{"formula": "AgTlSe2", "sg": "R-3m, no. 166", "case": "(11-20)-plane biaxial strain: +2.4%", "xc": "GGA-PBEsol", "remark": "without LO-TO splitting", "top zone-centre optical mode [cm-1]": 146}
{"formula": "RbCdPO4", "sg": "I-4, no. 82", "xc": "r²SCAN", "remark": "without LO-TO splitting", "top zone-centre optical mode [cm-1]": 1024}
{"formula": "K2Li2SSe", "sg": "P4mm, no. 99", "xc": "GGA-PBEsol", "remark": "without LO-TO splitting", "top zone-centre optical mode [cm-1]": 392}
{"formula": "Ag2Ga2GeO6", "sg": "C2/m", "case": "at 3 GPa", "xc": "r²SCAN", "remark": "without LO-TO splitting", "top zone-centre optical mode [cm-1]": 683}